monoclinic LiPaBr$_{5}$ (lithium protactinium bromide) (space group C2/c) / r2SCAN+rVV10 / mean Bader basin volume V$_{Bader}$ of Li 4.0 Å^3 / mean Bader basin volume V$_{Bader}$ of Pa 20.9 Å^3 / mean Bader basin volume V$_{Bader}$ of Br 42.3 Å^3
monoclinic Mg-Zr compound MgZr$_{2}$ (space group C2/m) / r2SCAN meta-GGA / elastic tensor component C$_{44}$ 35.7 GPa / elastic tensor component C$_{55}$ 40.8 GPa / elastic tensor component C$_{66}$ 39.8 GPa / elastic tensor component C$_{15}$ -8.4 GPa / elastic tensor component C$_{25}$ 9.0 GPa / elastic tensor component C$_{35}$ 4.1 GPa
monoclinic NiCrO$_{4}$ (nickel chromium oxide) (space group C2/m) / r2SCAN+U / magnetic moment 0.33 Bohr magnetons per atom
orthorhombic Y-Zn compound YZn$_{2}$ (space group Imma) / r2SCAN meta-GGA / imaginary part of the dielectric constant due to interband transitions at 0.5 eV 61 / imaginary part of the dielectric constant due to interband transitions at 0.75 eV 58 / imaginary part of the dielectric constant due to interband transitions at 1 eV 38 / imaginary part of the dielectric constant due to interband transitions at 1.25 eV 23 / imaginary part of the dielectric constant due to interband transitions at 1.5 eV 20 / imaginary part of the dielectric constant due to interband transitions at 2 eV 12